* MoTc3AlB4 in Pmm2: time-dependent LDA main EELS peak energy (TDDFT) 25.9 eV
* As2 Ba1 Cu1 Y1 in R3m, rhombohedral: r2SCAN magnetization M 0.00 μB per atom